First-principles data

Crystal  Symmetry  Case  Theory  Remark  Result
monoclinic HfO₂(010) between platinum(111) electrodes  -  added O atom (bonded to 1 Pt at 2.00 Å and 2 Hf at 2.06 to 2.07 Å; 1.9 Å into the monoclinic HfO2(010) from the electrode's outer plane) at interstitial O (1.9 Å into the monoclinic HfO2(010) from the electrode's outer plane) in a stack  PBEsol ΔSCF on r2SCAN geometries  atoms' shifts narrowly missed their lab check; one small model of the interface; the shift's zero is unsure by a few tenths of an eV  O 1s core-level binding-energy shift ΔEB from the mean peak position 3 to 5.5 Å from the metal in monoclinic HfO₂(010) with the defect absent -0.73 eV; O 1s binding-energy shift excluding final-state screening, referenced to the average 3 to 5.5 Å from the metal in monoclinic HfO₂(010) without the defect -0.04 eV; screening part of the O 1s XPS chemical shift, measured from the mean line position 3–5.5 Å away from the metal in (010)-oriented monoclinic HfO₂ with the defect absent -0.69 eV
amorphous ZrO₂/amorphous Al₂O₃ heterostructure  -  O atom (bonded to 2 Al at 1.80 to 2.07 Å and 1 Zr at 2.07 Å; 3.0 Å from the defect's centre; 0.9 Å into the amorphous Al2O3 from the interface) at interstitial H (charge -1; 3.1 Å into the amorphous Al2O3 from the interface) in a stack  HSE06 ΔSCF  atoms' shifts narrowly missed their lab check; one small model of the interface; includes a wider rearrangement of the stack  O 1s BE shift vs. the same atom without the defect -0.18 eV
amorphous HfO₂/amorphous InGaZn₄O₇ heterostructure  -  O atom (bonded to 3 Hf at 2.02 to 2.38 Å and 1 Zn at 2.04 Å; 1.4 Å from the defect's centre; 3.5 Å into the amorphous HfO2 from the interface) at an O vacancy (charge +2; 3.1 Å into the amorphous HfO2 from the interface) in a stack  HSE06 ΔSCF  atoms' shifts narrowly missed their lab check; one small model of the interface; includes a wider rearrangement of the stack  O 1s BE shift vs. the same atom without the defect 0.92 eV
amorphous phase of In-Ga-Zn-O with 3:2:1 cation stoichiometry  -  O atom (neighbours Ga at 1.78 Å (which has 4 O), In at 2.12 Å (5 O), In at 2.12 Å (6 O); 2.34 Å from the defect) at interstitial H (charge -1; as H on metal; nearest metals Ga at 1.6 Å, In at 2.3 Å, Zn at 2.7 Å, In at 2.8 Å and In at 3.3 Å)  LAK ΔSCF on r2SCAN geometries  not checked against measurements; a learned potential made the glass; usually not the lowest form at this charge; without the cell's charged background, about 0.2 eV higher per unit of positive charge  O 1s core-level shift (CLS) from the mean O binding energy in the pristine film 0.08 eV
(101) surface of α-cristobalite SiO₂ with a single-silanol density of 4.9 nm⁻²  -  O atom (in C4H11O2Si; bonded to C and Si; accepting an H bond from O) of the adsorbed product of the step O-Si(nPr)(OMe)2* + H2O → O-Si(nPr)(OH)(OMe)* + MeOH (earlier: Si(nPr)(OMe)3 binds at O-H and loses OMe as MeOH), adsorbed at a surface density of 0.61 × 10¹⁴ per cm²  HSE06 ΔSCF on r2SCAN+rVV10 geometries  not checked against measurements; the product may have lower forms  core-level O 1s binding-energy shift (relative to O bonded to C and Si in gaseous Si(nPr)(OMe)3) 0.32 eV
amorphous Al2O3 between Mo(110) electrodes with 6.2 more O per nm²  -  O atom (bonded to 3 Al at 1.76 to 2.01 Å; 3.5 Å from the defect's centre; 3.5 Å into the amorphous Al2O3 from the electrode's outer plane) at La on Al's site (2.4 Å into the amorphous Al2O3 from the electrode's outer plane) in a stack  r2SCAN ΔSCF  atoms' shifts narrowly missed their lab check; one small model of the interface; the stack has a lower, rebuilt form  O 1s BE shift vs. the same atom without the defect -0.38 eV
orthorhombic HfO2(100) on amorphous Al2O3  -  O atom (bonded to 3 Al at 1.79 to 1.96 Å; 4.6 Å into the amorphous Al2O3 from the interface) in a stack  PBEsol ΔSCF on HSE06 geometries  atoms' shifts narrowly missed their lab check; one small model of the interface  O 1s BE shift (reference: mean peak position inside the amorphous Al₂O₃ film) -0.15 eV; initial-state contribution to the O 1s core-level shift relative to the mean line inside the amorphous Al₂O₃ 0.03 eV; final-state contribution to the O 1s core-level shift relative to the mean line inside the amorphous Al₂O₃ -0.18 eV
amorphous phase of In-Ga-Zn-O with 2:1:3 cation stoichiometry  -  O atom (neighbours Ga at 1.84 Å (which has 4 O), In at 2.13 Å (5 O), In at 2.15 Å (5 O); 2.36 Å from the defect) at an O vacancy (charge 0; the missing O was bonded to 1 In, 1 Ga and 2 Zn; nearest metals Zn at 1.6 Å, Zn at 1.6 Å, In at 2.0 Å, Ga at 2.3 Å and Zn at 3.3 Å)  HSE06 ΔSCF on r2SCAN geometries  not checked against measurements; a learned potential made the glass  O 1s core-level shift (CLS) from the mean O binding energy in the pristine film 0.15 eV
amorphous ternary oxide containing indium and zinc in a mole ratio of 5 to 1  -  O atom (neighbours In at 2.12 Å (which has 5 O), In at 2.17 Å (5 O), In at 2.22 Å (6 O)), quenched structure 6, no defects  LAK ΔSCF on r2SCAN geometries  not checked against measurements; a learned potential made the glass  O 1s core-level shift (CLS) from the mean O binding energy in the pristine film 0.19 eV
amorphous ZrO₂/amorphous SiO₂ heterostructure  -  O atom (bonded to 2 Si at 1.71 to 1.76 Å and 1 Zr at 2.17 Å; 1.5 Å from the defect's centre; 0.7 Å into the amorphous SiO2 from the interface) at an O vacancy (charge +2; 0.3 Å into the amorphous ZrO2 from the interface) in a stack  HSE06 ΔSCF  atoms' shifts narrowly missed their lab check; one small model of the interface; includes a wider rearrangement of the stack; atoms move off their sites  O 1s BE shift vs. the same atom without the defect 3.43 eV
Hf1 O4 Zr1  Pc, No. 7  La replacing Zr next to Ti replacing Hf, polar orthorhombic phase, Hf and Zr in alternate (001) planes, charge -1, atom: O with 2 Hf at 2.10 to 2.23 Å, 1 Zr at 2.17 Å and 1 La at 2.44 Å, 2.4 Å from the defect  r2SCAN ΔSCF  such values missed their lab check  O 1s core-level shift relative to the same site in the perfect crystal -0.46 eV; O 1s core-level binding energy shift relative to the average over O sites in the perfect crystal -0.24 eV; O 1s initial-state CLS vs. the equivalent site in defect-free bulk -0.44 eV; final-state term of the O 1s CLS (referenced to the equivalent site in the defect-free bulk) -0.02 eV
clean α-Al₂O₃(11̄02) surface  -  O atom (bonded to C, and to Al of the surface; accepting an H bond from O) of intact adsorbed acetylacetone (enol), adsorbed at a surface density of 0.82 × 10¹⁴ per cm²  r2SCAN ΔSCF on r2SCAN+rVV10 geometries  not checked against measurements; at best metastable, as a reacted form is lower  shift in oxygen 1s binding energy from that of oxygen bonded to carbon in acetylacetone vapor 1.07 eV; initial-state part of the O 1s shift (relative to O bonded to C in gaseous Hacac) 2.04 eV; screening contribution to the O 1s CLS vs. O bonded to C in gas-phase acacH -0.97 eV
amorphous ternary oxide containing indium and gallium in a mole ratio of 1 to 5  -  O atom (neighbours Ga at 1.77 Å (which has 4 O), Ga at 1.78 Å (4 O); 3.11 Å from the defect) at interstitial H (charge -1; as H on metal; nearest metals Ga at 1.5 Å, In at 2.5 Å, Ga at 2.8 Å, Ga at 2.9 Å and Ga at 3.2 Å)  r2SCAN ΔSCF  not checked against measurements; a learned potential made the glass; usually not the lowest form at this charge; without the cell's charged background, about 0.2 eV higher per unit of positive charge  O 1s core-level shift (CLS) from the mean O binding energy in the pristine film -0.53 eV
monoclinic HfO₂  -  Ti replacing Hf next to N at an interstitial site, charge -1, on the O site with 3 Hf at 2.04 to 2.14 Å, atom: O with 1 N at 1.46 Å, 1 Ti at 1.95 Å and 2 Hf at 2.17 to 2.72 Å, part of the defect  PBEsol ΔSCF on r2SCAN geometries  such values missed their lab check  O 1s core-level binding energy shift relative to the average over O sites in the perfect crystal 0.97 eV
amorphous In-Ga-Zn oxide (In:Ga:Zn = 1:3:6)  -  O atom (neighbours Ga at 1.96 Å (which has 4 O), Ga at 1.98 Å (4 O), Zn at 1.98 Å (4 O), Zn at 2.24 Å (4 O); 2.81 Å from the defect) at an O vacancy (charge +2; the missing O was bonded to 2 Ga and 2 Zn; nearest metals Zn at 2.1 Å, Ga at 2.5 Å, Zn at 2.5 Å, Ga at 3.3 Å and Ga at 3.3 Å)  r2SCAN ΔSCF  not checked against measurements; a learned potential made the glass; includes a lasting rearrangement of the glass; without the cell's charged background, about 0.2 eV higher per unit of positive charge  O 1s core-level shift (CLS) from the mean O binding energy in the pristine film 0.80 eV
amorphous Al₂O₃/amorphous InGaZn₄O₇ heterostructure  -  O atom (bonded to 3 Zn at 1.84 to 2.28 Å and 1 In at 2.20 Å; 2.6 Å from the defect's centre; 2.8 Å into the amorphous InGaZn4O7 from the interface) at an O vacancy (charge +2; 2.2 Å into the amorphous InGaZn4O7 from the interface) in a stack  r2SCAN ΔSCF on HSE06 geometries  atoms' shifts narrowly missed their lab check; one small model of the interface  O 1s BE shift vs. the same atom without the defect 1.09 eV